Calculated properties

DFT-r2SCAN run on Al3Ge [Pm-3m] finished: lattice constant a = 4.043 Å, density = 3.859 g/cm³, mean distance to the nearest neighbour = 2.859 Å